Calculated properties

Calculations on cubic Cu (Fm-3m, #225) (under uniaxial compression along [100], all other stress components relaxed) with r²SCAN yield a Cu–Cu bond length (most elongated bond, 0% compressive strain) of 2.527 Å, a Cu–Cu bond length (most elongated bond, 0.8% compressive strain) of 2.535 Å, a Cu–Cu bond length (most elongated bond, 2% compressive strain) of 2.549 Å, a Cu–Cu bond length (most elongated bond, 4% compressive strain) of 2.573 Å, a Cu–Cu bond length (most elongated bond, 6% compressive strain) of 2.599 Å and a Cu–Cu bond length (most elongated bond, 7% compressive strain) of 2.613 Å.